Calculated properties

## Ir1 Mg1 P1 (No. 189), As_P center (next to 3 Ir and 6 Mg), x_As = 11.1%
DFT-HSE06 results
density of states within about 0.4 eV of the Fermi level: 0.161 states/eV per atom

## Nb1 O1 (No. 221), Gd_Nb center, substitution level 1/12
DFT-PBEsol results
density of states within about 0.4 eV of the Fermi level: 0.354 states/eV per atom
spin polarisation near the Fermi level: -2.90 %
net spin moment of the cell: 6.895 μB
largest spin moment on one atom: 6.715 μB

## N6 Nb3 Ti1 Zr2 (No. 156), V_N^0 center (site 1 of 6), supercell size: 48 atoms
DFT-HSE06 results
density of states within about 0.4 eV of the Fermi level: 0.293 states/eV per atom

## HfTi7C4N4 (R3m), Fe substituting for Ti (site 4 of 7), 14.3% Fe
DFT-r2SCAN results
density of states within about 0.4 eV of the Fermi level: 0.329 states/eV per atom
spin polarisation near the Fermi level: -21.28 %
net spin moment of the cell: 1.016 μB
largest spin moment on one atom: 1.131 μB

## HfMo11Ge4 (C2), middle pair
DFT-r2SCAN results
density of states within about 0.4 eV of the Fermi level: 0.461 states/eV per atom

## C3 Ga1 Ta4 (No. 194)
HSEsol results
density of states within about 0.4 eV of the Fermi level: 0.254 states/eV per atom

## A15 Ta3Au, Y_Ta center, substitution level 1/24
DFT-r2SCAN results
density of states within about 0.4 eV of the Fermi level: 0.995 states/eV per atom

## Ba2 Ga3 Si1 Zn4 (No. 115)
r2SCAN+SOC results
density of states within about 0.4 eV of the Fermi level: 0.428 states/eV per atom

## Ni8Au (I4/mmm), Pd substituting for Ni (next to 2 Au and 10 Ni), 12.5% Pd
DFT-HSE06 results
remark: doubtful: the cell isn't fully relaxed
density of states within about 0.4 eV of the Fermi level: 0.297 states/eV per atom
spin polarisation near the Fermi level: -28.86 %
net spin moment of the cell: 6.764 μB
largest spin moment on one atom: 1.016 μB

## As1 La1 Sb1 Y1 (No. 160), Y_La^0 center, supercell size: 28 atoms
vdW-DF-C09 results
density of states within about 0.4 eV of the Fermi level: 0.176 states/eV per atom

## TaPd12Sn3 (P4/mmm), Sb substituting for Sn (site 2 of 2), 1 in 6
GAM results
density of states within about 0.4 eV of the Fermi level: 0.367 states/eV per atom

## Mg2La3In4 (C2/m), neutral Mg-on-In antisite (3-fold site), 36-atom cell
DFT-HSE06 results
density of states within about 0.4 eV of the Fermi level: 0.504 states/eV per atom